Simulation summary

Al2Ga4Te3S3 (Cm, no. 8) | rev-vdW-DF2 | directional harmonic mean hole mass ⟨1/mh*⟩⁻¹: 0.483 m₀
Ag2SnSe3 (Cmc21) | HLE16 (remark: doubtful) | directional harmonic mean hole mass ⟨1/mh*⟩⁻¹: 1.978 m₀
CaSnTeO6 (P312, no. 149) | r²SCAN+D3(BJ)-ATM | directional harmonic mean hole mass ⟨1/mh*⟩⁻¹: 3.643 m₀
Mg2Cd2SeTe3 (Pm, no. 6) | vdW-DF3-opt2 | directional harmonic mean hole mass ⟨1/mh*⟩⁻¹: 0.350 m₀
manganese(II) selenate (MnSeO4) (Cmcm, no. 63) | r2SCAN | directional harmonic mean hole mass ⟨1/mh*⟩⁻¹: 1.139 m₀ | maximum site-projected spin moment: 4.556 μ_B [experiment: ordered moment 4.76 μB (α, NiSO4 type, for Mn, 5 K, neutron diffraction)]
CsICl6 (R-3m) | r2SCAN | directional harmonic mean hole mass ⟨1/mh*⟩⁻¹: 1.025 m₀
NaLiMn2Cl6 (R3, no. 146) | SCAN (remark: doubtful) | directional harmonic mean hole mass ⟨1/mh*⟩⁻¹: 3.474 m₀
AcScTeO6 (P312, no. 149) | r2SCAN | directional harmonic mean hole mass ⟨1/mh*⟩⁻¹: 1.651 m₀